When Cr3NPt (Pm-3m, No. 221) (spin polarization neglected) is calculated with rSCAN (remark: doubtful: it includes the strain energy of another functional's geometry), the E − E(FM start) is 150.2 meV per Cr atom. When spinel CdCr2O4 (Fd-3m, No. 227) (ferromagnetic (001) planes stacked antiferromagnetically) is calculated with SCAN (remark: doubtful: it includes the strain energy of another functional's geometry), the E − E(FM start) is 1.18 meV per Cr atom. We ran PBEsol+U on BaCaCr2O6 (P4/mmm, No. 123) (ferromagnetic (001) planes stacked antiferromagnetically) (remark: doubtful: it includes the strain energy of another functional's geometry) and found that its E − E(FM start) is -1.79 meV per Cr atom. When AgCrSe2 (R3m, No. 160) (spin polarization neglected) is calculated with DFT-LDA (remark: doubtful: it includes the strain energy of another functional's geometry), the E − E(FM start) is 596.2 meV per Cr atom. When CrS2 (Fd-3m, No. 227) (spin polarization neglected) is calculated with DFT-LDA (remark: doubtful: it includes the strain energy of another functional's geometry), the E − E(FM start) is 173.3 meV per Cr atom. We ran PBEsol+U on CdCr4MgSe8 (F-43m, No. 216) (ferromagnetic (001) planes stacked antiferromagnetically) (remark: doubtful: it includes the strain energy of another functional's geometry) and found that its E − E(FM start) is 63.52 meV per Cr atom. When CrNbS4 (Cmmm, No. 65) (ferromagnetic (001) planes stacked antiferromagnetically) is calculated with r2SCAN meta-GGA (remark: doubtful: it includes the strain energy of another functional's geometry), the E − E(FM start) is 45.91 meV per Cr atom. We ran AM05 on CrLiO6Si2 pyroxene (C2/c, No. 15) (ferromagnetic (001) planes stacked antiferromagnetically) (remark: doubtful: it includes the strain energy of another functional's geometry) and found that its E − E(FM start) is -4.23 meV per Cr atom.